[r²SCAN] (010)-oriented orthorhombic Hf₂TiMoN₂ surface [Amm2], 11.2 Å film: density of states within about 0.2 eV of the Fermi level = 0.574 states/eV per atom
[GGA-PBEsol] Mg3YCu3, (0001) film, about 9 Å thick (on the ordered crystal's own axes), with Cd for the outermost Mg: density of states within about 0.2 eV of the Fermi level = 0.547 states/eV per atom
[r²SCAN+D3(BJ)] trigonal SnPt₂SSe₅ [P3m1]: lattice constant a = 3.723 Å, lattice constant c = 16.75 Å
[WC] NbSe₅, I at the Se position (ISe) (next to 1 Nb and 2 Se) in a sheet, 1 in 30 (remark: doubtful): work function = 4.6 eV
[PET-MAD-S 1.6 (machine-learned potential)] (112̄0)-oriented trigonal Au₂Cu₂Sn₃Bi surface [P3m1], 10.7 Å film: surface energy = 0.8 J/m²
[HSE] monoclinic Ba₂MgAgAl₄ [C2/m]: formation energy = -0.2 eV per atom
[GGA-PBEsol] LaZnC [C2/m], Mg substituting for Zn, 1 in 8: density of states within about 0.4 eV of the Fermi level = 0.682 states/eV per atom
[HSE] trigonal Ta₇BiGa₄C₄ [P3̄m1], far pair (remark: doubtful: it includes the strain energy of another functional's geometry): interaction energy of the pair (negative for attraction) = -0.290 eV
[GGA-PBEsol] Co4NiCu2 [R-3m]: bulk modulus = 218 GPa
[r²SCAN0] huntite-type TmAl₃B₄O₁₂ (remark: doubtful): calculated widest gap near the Fermi level = 6.680 eV
[DFT-LDA] (110)-oriented monoclinic CoPdAs₆ surface [C2/m], 8.9 Å film: density of states within about 0.2 eV of the Fermi level = 0.348 states/eV per atom
[GGA-PBEsol] (110)-oriented tetragonal SrAuAs surface [I4₁md], 7.7 Å film: electron affinity = 3.6 eV
[vdW-DF2] cubic ZrAuCu₄ [F4̄3m], neutral Cu on the Zr site (CuZr), 24-atom cell: density of states within about 0.4 eV of the Fermi level = 0.481 states/eV per atom
[r²SCAN] monoclinic Ge₂Si [Cm], neutral Ge vacancy defect (VGe) (site 1 of 8), 72-atom cell (remark: doubtful: a label or description may not fit the structure that was computed): mean outward shift of the defect site's first shell of neighbours = -0.619 Å, largest shift of a host atom = 2.185 Å
[GGA-PBEsol] monoclinic RuIr₃ [C2/m], Au at the Ir position (AuIr) (site 3 of 3), 1 in 24: density of states within about 0.4 eV of the Fermi level = 0.913 states/eV per atom
[GGA-PBEsol] (100)-oriented tetragonal LaYBi surface [I4/mmm], 8.9 Å film: work function = 3.1 eV
[TASK] (110)-oriented cubic RuCo₂Al surface [Fm3̄m], 6.1 Å film: net magnetic moment = 1.2 μB per atom
[r²SCAN+rVV10] wurtzite-derived ZnSiN₂, Co at the Zn position (CoZn), 1 in 8: net spin moment of the cell = 3 μB, largest spin moment on one atom = 2.435 μB
[HSE] orthorhombic PtCuAl₆ [Pmmm], Si at the Al position (SiAl) (site 1 of 3), 1 in 24: substitution energy = 0.5 eV
[GGA-PBEsol] Hf2NiZnN [P4/nmm], (100) surface, 10.2 Å film: work function = 3.9 eV
[DFT-LDA] (110)-oriented tetragonal WRhPt surface [I4mm], 9.7 Å film: density of states within about 0.2 eV of the Fermi level = 1.050 states/eV per atom
[HSE] (010)-oriented monoclinic TaNbMoP₃ surface [Cm], 6.5 Å film (remark: doubtful: it includes the strain energy of another functional's geometry): surface energy = 2.7 J/m²
[GGA-PBEsol] TlSe-type InGaTe₂, Pd at the In position (PdIn), 25% Pd: calculated gap between filled and empty levels = 0.000 eV
[DFT-LDA] Ti5In [P-62m], neutral In vacancy, 36-atom cell: density of states within about 0.4 eV of the Fermi level = 1.347 states/eV per atom
[HSE12] Al2BAs3 [Imm2], (010) surface, 17.1 Å film: calculated band gap = 1.4 eV
[HISS] tetragonal La₂Pt₄AlGe₃ [P4̄m2], Y at the La position (YLa), 1 in 8 (remark: doubtful: the cells may differ in a second way, such as a distortion that only some of them made, so their differences needn't come from the stated change): density of states within about 0.4 eV of the Fermi level = 0.349 states/eV per atom
[HSE] monoclinic Cd₂HgZn₂S₅ [Cm], neutral Cd vacancy defect (VCd) (site 2 of 2), 30-atom cell, from the pure elements (remark: doubtful: it includes the strain energy of another functional's geometry): formation energy = 5.0 eV
[EAM (force field)] (110)-oriented orthorhombic Pt₃Au surface [Pmmm], 4.6 Å film: surface energy = 1.1 J/m²
[r²SCAN] monoclinic YHf₅In₈ [Cm], middle pair: shortest distance between the two Y atoms = 4.080 Å
[r²SCAN+rVV10] (101)-oriented tetragonal Nb₄CoAs surface [P4/mcc], 3.9 Å film: density of states within about 0.2 eV of the Fermi level = 0.857 states/eV per atom
[r²SCAN] WMoS₂Se₂, Br at the Se position (BrSe) (next to 2 Mo and 1 W) in a sheet, 1 in 12 (remark: doubtful: the k-mesh, or the interpolation on it, may be too coarse): mean distance from the doped site to its 3 nearest neighbours = 2.630 Å
[PET-OMat-S (machine-learned potential)] Rh8Ni [I4/mmm], (001) surface, 7.5 Å film: surface energy = 2.4 J/m²